DFT results

crystal & space group & method & remark & formation enthalpy [eV per atom] & experiment \\
\hline
L12 titanium trialuminide & - & RPA@PBEsol & doubtful: it includes the strain energy of another functional's geometry & -0.4 & TiAl3 (DO22, I4/mmm): formation enthalpy = -146.4 kJ/mol (298 K) \\
C20H10Cl8O4 & P-1 & r2SCAN+D3(BJ) & doubtful: it includes the strain energy of another functional's geometry & -0.3 & - \\
SrCaIr2Al6 & Amm2 & PBEsol & - & -0.5 & - \\
InGa3P2As2 & R3m & PBEsol & - & -0.3 & - \\
Au$_2$La & Cmmm & rev-vdW-DF2 & doubtful: it includes the strain energy of another functional's geometry & -0.8 & - \\
Sc$_2$Bi$_2$BaO$_7$ & R32 & LDA & doubtful: it includes the strain energy of another functional's geometry & -2.6 & - \\
Al$_2$Ni$_2$PtCu & Amm2 & LDA & doubtful: it includes the strain energy of another functional's geometry & -0.5 & - \\
InScY$_2$Na$_4$Se$_8$ & C2/m & MACE-MPA-0 (machine-learned potential) & - & -1.4 & - \\
TiCaSeO$_6$ & P-31m & r2SCAN & - & -2.0 & - \\
potassium hexafluorotantalate & R-3m & AM05 & doubtful: it includes the strain energy of another functional's geometry & -3.2 & - \\
TaBaP$_2$ & R-3m & r2SCAN+SOC & - & -0.9 & - \\
Bi$_3$PdRh$_4$La$_2$ & P-4m2 & r2SCAN & - & -0.6 & - \\